First-principles data

When TlBiP2Se6 (space group P21/c) is calculated with r2SCAN+rVV10, the D_calc is 5.90 g/cm^3 and the energy relative to competing phases is -22 meV atom⁻¹.
When orthorhombic YRu2Al10 intermetallic (space group Cmcm, #63) is calculated with DFT (r2SCAN), the D_calc is 4.45 g/cm^3, the energy relative to competing phases is -45 meV atom⁻¹, the E_coh is 4.61 eV atom⁻¹ and the total DOS at the Fermi energy is 0.25 per eV per atom.
When orthorhombic terbium palladium oxide Tb2PdO4 (space group Cmce, #64) is calculated with DFT (r2SCAN), the D_calc is 8.71 g/cm^3 and the energy relative to competing phases is 11 meV atom⁻¹.
We ran r2SCAN+U on triclinic chromium zirconium oxide CrZr2O6 (space group P-1, #2) and found that its D_calc is 5.65 g/cm^3 and its energy relative to competing phases is 140 meV atom⁻¹.